{"compound": "Ta5Mo", "space_group": "P-3m1", "method": "PET-OMat-S (machine-learned potential)", "volume [Å³/atom]": 18}
{"compound": "PtSbAs", "space_group": "P2₁3, cubic", "method": "r2SCAN", "volume [Å³/atom]": 20}